Simulation summary

Task: estimate the rev-vdW-DF2 result for Ir(PF3)4_ads on iridium (111) (remark: some starts fell apart, so it may be short-lived).
Answer: nearest-neighbour distance from adsorbate Ir to surface Ir 2.77 angstrom, nearest-neighbour F_ads–Ir_surf distance 2.30 angstrom, nearest-neighbour P_ads–Ir_surf distance 2.31 angstrom, d_max(Ir-P) within the adsorbate 2.36 angstrom and d_max(F-P) within the adsorbate 1.71 angstrom